First-principles data

Ti2SSe3 [Pm] by rVV10 -> softest optical mode frequency at q = 0 (negative if unstable) -73.28 1/cm
Al2PAs [R-3m] by DFT-PBEsol -> softest optical mode frequency at q = 0 (negative if unstable) 86.35 1/cm